First-principles data

Q: What does DFT (LDA) give for In2Ga3Sc3N8 in Pm (remark: doubtful: it includes the strain energy of another functional's geometry)?
A: The E<sub>form</sub> is -1.05 eV/atom.